Calculated properties

With HSE06, we obtain for Br1 Co1 S1 [C2/m] a computed E_g of 1.98 eV. With PBEsol+D3(BJ), we obtain for Al2 Ga2 S2 Se1 Te1 [Cm] a computed E_g of 1.08 eV. Calculations on a (100) film of HgZnS2 (about 10 Å thick (on the ordered crystal's own axes), with Te for the outermost S) with PBEsol+D3 yield a computed E_g of 1.51 eV. Calculations on a Ca1 Zn1(11-20) slab [R-3m] (4.3 Å slab) with HSEsol yield a computed E_g of 0.00 eV. Calculations on Ag1 Au1 Zn4 Zr2 [Amm2] with SG4 yield a computed E_g of 0.00 eV. With HSE06, we obtain for a Ba1 Cd1 O1 Po1(11-20) slab [P6_3mc] (8.9 Å slab) a computed E_g of 2.45 eV. With LDA, we obtain for an Au1 Sb2 Sn1(100) slab [Cmmm] (11.8 Å slab) a computed E_g of 0.00 eV. With PBEsol, we obtain for an As1 Sc2 Se1(11-20) slab [R-3m] (3.8 Å slab) a computed E_g of 0.00 eV.